Simulation summary

Calculations on In2Pt2CdMg [P-4m2, no. 115] (-1% biaxial strain parallel to (001)) with HSE06 hybrid DFT (remark: doubtful) yield an energy difference ΔE with respect to the unstrained lattice of 0.920 meV per atom. With PET-OMat-S (machine-learned potential), we obtain for AlGaNbTi [Pmmm, no. 47] (-1% biaxial strain parallel to (100)) an energy difference ΔE with respect to the unstrained lattice of 1.462 meV per atom and an average in-plane stress (σxx + σyy)/2 (tensile > 0) of -1.475 GPa. With HSE12s, we obtain for CsCl-type iron monosilicide (-2% biaxial strain parallel to (110)) an energy difference ΔE with respect to the unstrained lattice of 13.35 meV per atom and an average in-plane stress (σxx + σyy)/2 (tensile > 0) of -11.46 GPa. With PET-OMAD-S (machine-learned potential), we obtain for wurtzite CdS [P63mc] (+2% uniaxial strain along [11-20], other dimensions held) an energy difference ΔE with respect to the unstrained lattice of 2.568 meV per atom and a uniaxial stress (+ tensile, − compressive) of 1.643 GPa. With DFT-LDA, we obtain for HgTe [F-43m] (+1% uniaxial strain along [111]) an energy difference ΔE with respect to the unstrained lattice of 0.479 meV per atom and a uniaxial stress (+ tensile, − compressive) of 0.565 GPa. Calculations on Ag5Hf [P4/mmm, no. 123] (+2% biaxial strain parallel to (001)) with MACE-MPA-0 (machine-learned potential) yield an energy difference ΔE with respect to the unstrained lattice of 0.496 meV per atom and an average in-plane stress (σxx + σyy)/2 (tensile > 0) of 0.143 GPa. Calculations on ZrAl2 [P6/mmm] (-4.5% uniaxial strain along [1-100]) with SCAN (remark: doubtful) yield an energy difference ΔE with respect to the unstrained lattice of 24.04 meV per atom. With PET-OMat-S (machine-learned potential), we obtain for Cd3MgSSe3 [R3m, no. 160] (-1% biaxial strain parallel to (0001)) an energy difference ΔE with respect to the unstrained lattice of 1.406 meV per atom and an average in-plane stress (σxx + σyy)/2 (tensile > 0) of -0.821 GPa.